{"formula": "Ta2NbMo3", "sg": "R-3m, #166", "xc": "HSE06 hybrid DFT", "frequency of the lowest Γ-point optical mode (negative values denote imaginary frequencies) [cm^-1]": 126.6}
{"formula": "Ba6ZnAu", "sg": "I4/mmm, #139", "xc": "GGA-PBEsol", "frequency of the lowest Γ-point optical mode (negative values denote imaginary frequencies) [cm^-1]": 29.81}
{"formula": "Ta5W2", "sg": "I4/mmm, #139", "xc": "PET-OMAD-S (machine-learned potential)", "frequency of the lowest Γ-point optical mode (negative values denote imaginary frequencies) [cm^-1]": 55.44}
{"formula": "Ta3Hf3GeSi2", "sg": "P-62m, #189", "xc": "PET-OMat-S (machine-learned potential)", "frequency of the lowest Γ-point optical mode (negative values denote imaginary frequencies) [cm^-1]": 59.86}
{"formula": "HfMnRhCo", "sg": "F-43m", "xc": "GGA-PBEsol", "frequency of the lowest Γ-point optical mode (negative values denote imaginary frequencies) [cm^-1]": 177.4}
{"formula": "K3CuS2", "sg": "I41/amd, #141", "xc": "PET-MAD-S 1.6 (machine-learned potential)", "frequency of the lowest Γ-point optical mode (negative values denote imaginary frequencies) [cm^-1]": -28.05}
{"formula": "ZnCu7", "sg": "Fm-3m", "xc": "GFN1-xTB (tight binding)", "frequency of the lowest Γ-point optical mode (negative values denote imaginary frequencies) [cm^-1]": 38.84}
{"formula": "Fe5Co5PtNi", "sg": "Imm2", "xc": "EAM (force field)", "frequency of the lowest Γ-point optical mode (negative values denote imaginary frequencies) [cm^-1]": 96.31}